DFT results

| Compound | Symmetry | Case | Method | Average outward breathing displacement of the defect's nearest neighbours [Å] | Maximum host-atom displacement [Å] |
|---|---|---|---|---|---|
| Hf2GaC | R3m | neutral Hf vacancy (site 2 of 2), 28-atom cell | r²SCAN | 0.061 | 0.544 |